Simulation summary

ThTe4 (110) surface (P4/mcc) by r2SCAN+rVV10 => specific surface energy 0.21 J m-2
SrSnTe2 (001) surface (Pm) by DFT (r2SCAN) (remark: may be polar) => specific surface energy 0.30 J m-2
ZrTe (0001) surface (R-3m) by DFT (r2SCAN) => specific surface energy 0.09 J m-2
Pt8Cu3Ag5 (R-3m), (0001) surface by r2SCAN+rVV10 => specific surface energy 1.60 J m-2
CaWN2 (P63/mmc), (0001) surface by DFT (r2SCAN) (remark: may be polar) => specific surface energy 3.84 J m-2
NaCu4Cd2ZnGa4 (P4/mbm), (100) surface by DFT (r2SCAN) => specific surface energy 0.78 J m-2
Ag16PbMg8Ge7Se32 (100) surface (P-4) by DFT (r2SCAN) (remark: may be polar) => specific surface energy 0.43 J m-2
BaAuGe (10-13) surface (P63/mmc) by DFT (r2SCAN) => specific surface energy 0.69 J m-2